Simulation summary

According to HSE06-D3(BJ)//r2SCAN+rVV10, the etch step (*Ge)(*GeH)(*Si)SiH + H2O(g) → (*Ge)(*GeH)SiH(OH) + *SiH (H2O breaking the Si-Si back bond) on Si0.5Ge0.5(100)-(2×1):H (one H per dimer atom) (1.22 nm² surface cell, reaction at Si breaking its 2.36 Å bond, initial-state bond distances 1.49 Å (H), 2.36 Å (Si), 2.40 Å (Ge) and 2.45 Å (Ge)) (remark: r2SCAN+rVV10 missed its lab check on barriers; one random arrangement of the alloy) has an activation energy from the adsorbed state of 1.57 eV, a transition state energy E_TS referenced to the free reactants of 1.33 eV, a back-reaction barrier of 1.38 eV and an overall activation energy (maximum energy increase from any state to any subsequent state) of 1.57 eV.
According to r2SCAN on r2SCAN+rVV10 geometries, the reaction Zr-O + H2 → Zr-H + H-O of one molecule with one Zr-O bond in ZrO2 (amorphous) (representative scissile bond of 2.02 Å, attacked Zr center 7-fold coordinated by O, departing O 3-fold by Zr, angled 107° and 145° from that bond) (remark: barely checked against measurements; a learned potential made the glass; other bonds change too; probably about 0.2 eV too low, to judge by coupled cluster on molecules; the search is unsure in glasses with a metal; includes the molecule's move from another atom, where it may react more easily; the attacked bond doesn't fully break) has an activation energy E_a from the lowest-energy pre-reaction state at the bond of 1.46 eV.
At the rev-vdW-DF2//r2SCAN+rVV10 level, the reaction N-H* + N-AlMe2* → (N)2AlMe* + CH4 (later ligand exchange; following N-H* + AlMe3 → N-AlMe2* + CH4; the grafted Al is bonded to one N and one NH2 of the surface) on AlN(10-10) passivated with NH2 on Al and H on N, one on each top-layer atom (0.93 nm² supercell) (remark: r2SCAN+rVV10 missed its lab check on barriers; a higher saddle may lie on the way; a lower path may exist) shows a ΔE‡ of 1.49 eV and an E_b,rev referenced to the adsorbed products of 1.06 eV.
At the optB88-vdW//r2SCAN+rVV10 level, the reaction Hhfac → hfac* + H* (by O-H scission, opening one of the surface's Si-N bonds; Hhfac = hexafluoroacetylacetone (enol)) on a-Si3N4 with an areal density of 4.3 per nm² for NH2 and 4.3 per nm² for NH (surface cell area 1.16 nm²) (remark: r2SCAN+rVV10 missed its lab check on barriers; its edge-sharing tetrahedra may be unusually reactive; one patch of a glass that a learned potential made; the slab has a lower form) shows an activation barrier from the adsorbed state of 0.14 eV, a ΔE_TS (vs. separated reactants) of -0.83 eV and a highest barrier measured from an on-path minimum of 0.43 eV.
According to r2SCAN+rVV10, the reaction MoOCl4 → MoOCl3* + Cl* on NiSi(010) without adsorbates, in the Pnma convention that takes b as the shortest axis (surface cell area 1.13 nm²) (remark: this method missed its lab check on barriers; a structure isn't fully relaxed; the path was followed in a higher electronic state; the slab has a lower form) has an activation barrier from the adsorbed state of 0.36 eV and a ΔE_TS (vs. separated reactants) of -4.28 eV.
At the rev-vdW-DF2//r2SCAN+rVV10 level, the reaction O-H* + RuO4 → O-RuO3(OH)* on amorphous SiO2 with 4.1 OH per nm² (1.45 nm² cell) (remark: r2SCAN+rVV10 missed its lab check on barriers; one patch of a glass that a learned potential made; the slab has a lower form) shows an activation barrier from the adsorbed state of 1.20 eV and a ΔE_TS (vs. separated reactants) of 0.71 eV.
At the r2SCAN+rVV10 level, the reaction O-H* + Ti(OiPr)4 → O-Ti(OiPr)3* + iPrOH (first ligand exchange) on OH-covered a-HfO2 with 6.7 OH nm⁻² (1.19 nm² supercell) (remark: this method missed its lab check on barriers; crowded by its periodic images; one patch of a glass that a learned potential made) shows an activation energy from the adsorbed state of 0.47 eV, a relative energy of the transition state (zero = separated reactants) of -2.17 eV and an E_b,rev referenced to the adsorbed products of 0.21 eV.
According to rev-vdW-DF2//r2SCAN+rVV10, the etch step *ReF + *F → ReF2(g) (the Re is an adatom, and takes F from the terrace) on F-covered Re(0001) (3.8 F atoms per nm² on the terrace) (1.05 nm² supercell) (remark: not checked against measurements) has a kinetic barrier of 0.51 eV and a reverse barrier height referenced to the adsorbed products of 0.81 eV.